Simulation summary

1. GeIr2Si (space group P21/c, No. 14): r2SCAN interband contribution to ε_2 at 3 eV 15, interband contribution to ε_2 at 5 eV 12
2. La3AgAl3 (space group C2/m): r2SCAN interband contribution to ε_2 at 0.5 eV 78, interband contribution to ε_2 at 0.75 eV 53, interband contribution to ε_2 at 1 eV 37, interband contribution to ε_2 at 1.25 eV 30, interband contribution to ε_2 at 1.5 eV 26, interband contribution to ε_2 at 2 eV 22
3. CaMg4Pt2Sr (space group Amm2, No. 38): r2SCAN interband contribution to ε_2 at 0.5 eV 78, interband contribution to ε_2 at 0.75 eV 44, interband contribution to ε_2 at 1 eV 27, interband contribution to ε_2 at 1.25 eV 21, interband contribution to ε_2 at 1.5 eV 16, interband contribution to ε_2 at 2 eV 9.4
4. As3Ni2Sb (space group Pm, No. 6): r2SCAN interband contribution to ε_2 at 0.5 eV 31, interband contribution to ε_2 at 0.75 eV 24, interband contribution to ε_2 at 1 eV 23, interband contribution to ε_2 at 1.25 eV 24, interband contribution to ε_2 at 1.5 eV 28, interband contribution to ε_2 at 2 eV 34
5. La2AgC2 (space group C2/c): r2SCAN interband contribution to ε_2 at 3 eV 6.0, interband contribution to ε_2 at 5 eV 6.2
6. AgGe2Se2Te (space group Cmc21, No. 36): r²SCAN+rVV10 interband contribution to ε_2 at 3 eV 11, interband contribution to ε_2 at 5 eV 10
7. La2Fe3Co (space group R-3m): r2SCAN interband contribution to ε_2 at 0.5 eV 59, interband contribution to ε_2 at 0.75 eV 48, interband contribution to ε_2 at 1 eV 45, interband contribution to ε_2 at 1.25 eV 39, interband contribution to ε_2 at 1.5 eV 31, interband contribution to ε_2 at 2 eV 24
8. IrPd3Ge2 (space group Ibam): r2SCAN interband contribution to ε_2 at 3 eV 15, interband contribution to ε_2 at 5 eV 7.7
9. CuMnPt2 (space group I4/mmm, No. 139): r2SCAN interband contribution to ε_2 at 3 eV 19, interband contribution to ε_2 at 5 eV 5.9
10. Ca2PdSi (space group Amm2, No. 38): r2SCAN interband contribution to ε_2 at 3 eV 9.2, interband contribution to ε_2 at 5 eV 5.2
11. Ca2Au6Ge3 (space group P-62m): r2SCAN interband contribution to ε_2 at 3 eV 8.0, interband contribution to ε_2 at 5 eV 5.7
12. Au6Ba2GeIn (space group C2/m, No. 12): r2SCAN interband contribution to ε_2 at 3 eV 6.0, interband contribution to ε_2 at 5 eV 4.7
13. CuZn2Zr (space group Cmcm, No. 63): r2SCAN interband contribution to ε_2 at 3 eV 11, interband contribution to ε_2 at 5 eV 10
14. La2N3W (space group Immm, No. 71): r2SCAN interband contribution to ε_2 at 0.5 eV 7.5, interband contribution to ε_2 at 0.75 eV 2.5, interband contribution to ε_2 at 1 eV 2.8, interband contribution to ε_2 at 1.25 eV 3.0, interband contribution to ε_2 at 1.5 eV 7.0, interband contribution to ε_2 at 2 eV 10
15. Au9Cu2Pd (space group P4/mmm, No. 123): r2SCAN interband contribution to ε_2 at 3 eV 8.8, interband contribution to ε_2 at 5 eV 4.8
16. Ge2MgSm2 (space group P4/mbm, No. 127): r2SCAN interband contribution to ε_2 at 3 eV 15, interband contribution to ε_2 at 5 eV 8.8
17. Ir5PtRh4 (space group C2/m, No. 12): r2SCAN interband contribution to ε_2 at 3 eV 16, interband contribution to ε_2 at 5 eV 4.4
18. AgAu2BaZn (space group I-4m2, No. 119): r2SCAN interband contribution to ε_2 at 3 eV 5.9, interband contribution to ε_2 at 5 eV 4.6
19. AsNiZr (space group P-6m2, No. 187): r2SCAN interband contribution to ε_2 at 0.5 eV 5.9, interband contribution to ε_2 at 0.75 eV 7.5, interband contribution to ε_2 at 1 eV 13, interband contribution to ε_2 at 1.25 eV 19, interband contribution to ε_2 at 1.5 eV 22, interband contribution to ε_2 at 2 eV 16
20. La6Mg2FeCo (space group R3m): r2SCAN interband contribution to ε_2 at 3 eV 13, interband contribution to ε_2 at 5 eV 4.5
21. La2AgSi (space group Amm2): r2SCAN interband contribution to ε_2 at 3 eV 8.8, interband contribution to ε_2 at 5 eV 8.2
22. HfPd14Cu (space group P4/mmm): r2SCAN interband contribution to ε_2 at 0.5 eV 100, interband contribution to ε_2 at 0.75 eV 70, interband contribution to ε_2 at 1 eV 50, interband contribution to ε_2 at 1.25 eV 40, interband contribution to ε_2 at 1.5 eV 31, interband contribution to ε_2 at 2 eV 18
23. Mo5Rh6V (space group Immm, No. 71): r2SCAN interband contribution to ε_2 at 3 eV 28, interband contribution to ε_2 at 5 eV 10
24. Bi2Pd7Y (space group I4/mmm, No. 139): r2SCAN interband contribution to ε_2 at 3 eV 13, interband contribution to ε_2 at 5 eV 6.8